Simulation summary

## tetragonal Sr2CuInO3S (P4/nmm), ε_biax = -0.8% in the (001) plane
SevenNet-0 (machine-learned potential) results
lowest optical phonon frequency at Γ (imaginary shown as negative): -63.63 cm-1

## monoclinic InGa3N3Sb (Pm)
GGA-PBEsol results
lowest optical phonon frequency at Γ (imaginary shown as negative): 54.51 cm-1

## rhombohedral Zr2InN (R-3m)
r²SCAN results
lowest optical phonon frequency at Γ (imaginary shown as negative): 89.33 cm-1

## tetragonal RbBrF (I4/mmm)
AM05 results
lowest optical phonon frequency at Γ (imaginary shown as negative): 44.51 cm-1